DFT results

HSE06 predicts that Nb on Zr's site next to Si on Zr's site in monoclinic ZrO2 (P21/c) (charge 0, spin 1/2, about C1 symmetry, nucleus: Zr with 7 O at 2.03 to 2.31 Å, 3.94 Å from the atom with the most spin) (remark: not checked against measurements) has a quadrupole coupling eQVzz/h of ⁹¹Zr of 31.0 MHz and a field-gradient asymmetry η of 0.38.